compound  symmetry  method  ε(0)
monoclinic BiC₂FO₄  C2/m, No. 12  r2SCAN  11.6